Simulation summary

dried non-crystalline SiO₂ with strained, surface-exposed Si and free OH at an areal density of 1.4 nm⁻², C atom (in C2H3O2; bonded to 2 O and C) of reacted acetic acid (split into C2H3O2 (on Si) and H (on O)), coverage 0.69 per nm² | r2SCAN ΔSCF on r2SCAN+rVV10 geometries (remark: not checked against measurements; one small patch, and a learned potential made the glass; the surface is metastable, as it has a lower form; other products may be lower; less sure, as electrons probably drifted into a level that the hole pulls down) | BE(C 1s) − BE(C 1s, C bonded to 2 O and C in AcOH gas): -0.06 eV | core-hole screening contribution to the C 1s binding energy shift with respect to C bound to 2 O and another C in gaseous AcOH: -1.02 eV
gaseous C3F6, name: hexafluoropropene | r2SCAN-D4//ωB97X-D3(BJ) | IP_ad: 10.08 eV
antipolar orthorhombic (Pbca) ZrO2 with La on 6.25% of the cation sites and compensating vacancies on 1.56% of the O sites, with the dopants filling adjacent cation planes in turn, normal to the polar phase's c axis, stress-free, Zr30La2O63 cell | HSE06 on r2SCAN+rVV10 geometries (remark: not checked against measurements) | offset of the highest occupied level from that of the polar Pca2_1 phase, aligned at the anions: -0.08 eV | E_CBM − E_CBM(polar Pca21 phase), aligned at the anions: -0.28 eV
am-InGaZnO₄, O atom (neighbours Ga at 1.95 Å (which has 3 O), Ga at 1.96 Å (5 O), In at 2.06 Å (4 O); 2.37 Å from the defect) at an O vacancy (charge 0; the missing O was bonded to 2 In, 1 Ga and 1 Zn; nearest metals Ga at 1.4 Å, In at 2.0 Å, Zn at 2.5 Å, In at 2.7 Å and Zn at 3.2 Å) | DFT-r2SCAN (remark: not checked against measurements; a learned potential made the glass; with the core hole its sign may differ) | initial-state O 1s binding energy relative to the average for oxygen in the defect-free film: 0.05 eV | initial-state O 1s core-level binding energy shift relative to the same atom in the defect-free structure: -0.35 eV